Calculated properties

With transition-state theory on optB88-vdW//r2SCAN+rVV10 (no better than guessing on published processes), we obtain for the initial uptake of dichlorobis(cyclopentadienyl)hafnium after the inhibitor aniline (100 Pa; a full layer wherever it stays) on bare W(110) versus amorphous SiO2 with 4.1 OH per nm² (precursor at 10 Pa) (remark: r2SCAN+rVV10 missed its lab check on sticking probabilities; first steps on ideal surfaces, not a film's selectivity; one patch of a glass that a learned potential made; the reference surface relaxed to a lower form; the slab has a lower form; this approach missed its lab check on selectivity; uptake on SiO2 may be too low; uptake on W(110) may be too high) a log10 of the uptake rate on W(110) over that on SiO2 (250 °C) of 0.7 and a log10 of the uptake rate on W(110) over that on SiO2 (350 °C) of 0.8.